Calculated properties

rhombohedral B₄C (space group No. 166)
functional: r²SCAN + spin-orbit coupling
magnitude of the valence-band spin splitting: 0.00 meV
linear spin-splitting coefficient for holes: 0.00 eV Å
conduction-band spin splitting: 0.00 meV
SOC-induced spin-splitting parameter α (conduction band): 0.00 eV Å